Computed values

Compound  Space group  System  Method  Result
orthorhombic Zr₃AlN  Cmcm  -  r²SCAN  electronic density of states near the Fermi level (within about 0.4 eV) 0.550 states/eV per atom; isotropic shear modulus μ (Hill approximation) 97.64 GPa; E_Hill 239.4 GPa; ν_H 0.226; longitudinal wave speed c_L in a polycrystal 6.795 km s⁻¹; polycrystalline shear wave velocity 4.043 km s⁻¹
Re2VSe5Te  Cm  -  rev-vdW-DF2  electronic density of states near the Fermi level (within about 0.4 eV) 0.434 states/eV per atom
hexagonal Ti₂ZnN  P6₃/mmc  substitutional Li impurity at the Zn site (Li_Zn), on 1 of 8 sublattice sites  r2SCAN+D3(BJ)-ATM  electronic density of states near the Fermi level (within about 0.4 eV) 0.540 states/eV per atom
trigonal Mo₃MnGa₂C₂  P3m1  neutral N at an interstitial site (Nᵢ), simulation box of 32 atoms  GGA-PBEsol  electronic density of states near the Fermi level (within about 0.4 eV) 0.564 states/eV per atom; spin polarization P close to the Fermi level -6.91 %; total spin magnetic moment of the cell 5.555 μB; maximum site-projected spin moment 1.380 μB
orthorhombic Cu₂CdAlTe₄  Fmm2  -  BLYP  electronic density of states near the Fermi level (within about 0.4 eV) 0.507 states/eV per atom
rhombohedral MgHf₂C  R-3m  -  LDA  electronic density of states near the Fermi level (within about 0.4 eV) 0.472 states/eV per atom
monoclinic Ag₃Al  C2/m  substitutional Ga impurity at the Al site (Ga_Al), on 1 of 8 sublattice sites  HSE06  electronic density of states near the Fermi level (within about 0.4 eV) 0.242 states/eV per atom
Au4CdSb3  Cmmm  -  GGA-PBEsol  electronic density of states near the Fermi level (within about 0.4 eV) 0.456 states/eV per atom
tetragonal Ti₅RhPd₄  P4/mmm  -  r2SCAN-L  electronic density of states near the Fermi level (within about 0.4 eV) 1.212 states/eV per atom
monoclinic Zr₆N  C2/m  -  r2SCAN+SOC  electronic density of states near the Fermi level (within about 0.4 eV) 0.818 states/eV per atom
cubic YNi₄In  F-43m  neutral Y vacancy (V_Y), simulation box of 24 atoms  r²SCAN  electronic density of states near the Fermi level (within about 0.4 eV) 0.841 states/eV per atom
ZrTiTe6  P-1  -  r2SCAN+D3(BJ)  electronic density of states near the Fermi level (within about 0.4 eV) 0.306 states/eV per atom; excess enthalpy over a mechanical mixture of P21/m ZrTe₃ and P21/m TiTe₃ 9.532 meV/atom
tetragonal TiNbTe  P4/nmm  -  r2SCAN+D3(BJ)  electronic density of states near the Fermi level (within about 0.4 eV) 0.701 states/eV per atom
Ca4MgAg3  P4/mmm  Li substituting for Ag (site 2 of 3), 1 in 12  GGA-PBEsol  electronic density of states near the Fermi level (within about 0.4 eV) 0.737 states/eV per atom
triclinic Y₈GaAl₂  P-1  neutral Ga-on-Al antisite (Ga_Al), simulation box of 33 atoms  mBEEF  electronic density of states near the Fermi level (within about 0.4 eV) 0.962 states/eV per atom
hexagonal Hf₄InGaN₂  P-6m2  substitutional As impurity at the N site (As_N), on 1 of 8 sublattice sites  HSE06  electronic density of states near the Fermi level (within about 0.4 eV) 0.276 states/eV per atom